DFT results

compound	case	theory	remark	highest stable charge state [e]	minimum stable charge state [e]
zinc-blende CdS	point defect Na<sub>i</sub>	DD-RSH-CAM	a lower state may be missing; this method missed its lab check	1	0.00